Compound, Case, Functional, Remark, Result
reaction CCHC* → CHC* + C* on Ru(0001) precovered with 3.9 CO per nm², periodic surface cell of 1.02 square nanometres, rev-vdW-DF2, -, "C–C separation in the transition state of the bond undergoing scission 2.08 Å; absolute value of the transition-state imaginary frequency, frozen slab 347 cm^-1; Bader charge on the adsorbate in the transition state (net) -1.00 e; ZPE correction to E_a,fwd -0.09 eV"
splitting of surface-bound C2H2 into 2 surface-bound CH fragments on iridium(111) with a pre-existing boron coverage of 23.3 atoms per nm², periodic surface cell of 1.03 square nanometres, rev-vdW-DF2, "the saddle has no imaginary mode on a rigid slab; the surface itself rearranges; the layer rearranges into a higher form than its reference, and a lower one may exist; the search may have missed a lower arrangement of the layer", "C–C separation in the transition state of the bond undergoing scission 2.59 Å; Bader charge on the adsorbate in the transition state (net) -2.94 e; ZPE correction to E_a,fwd -0.08 eV"